DFT results

| Compound | Symmetry | Case | Functional | Result |
|---|---|---|---|---|
| sodalite-type Cd₄Al₆O₁₂S | - | - | DFT-r2SCAN | electron polaron coupling constant α 1.90; binding energy of the electron polaron 103 meV; polaron mass for electrons 0.57 m_0; hole Fröhlich coupling constant 10.3; mean energy of the longitudinal polar phonons 53 meV |
| NaSr₃Be₃(BO₃)₃F₄ | R3m | conduction electrons | HSE06+SOC | S at carrier concentration 1e+18 cm⁻³ and T = 600 K -501 μV K⁻¹; S at carrier concentration 1e+19 cm⁻³ and T = 600 K -305 μV K⁻¹; S at carrier concentration 1e+20 cm⁻³ and T = 600 K -130 μV K⁻¹ |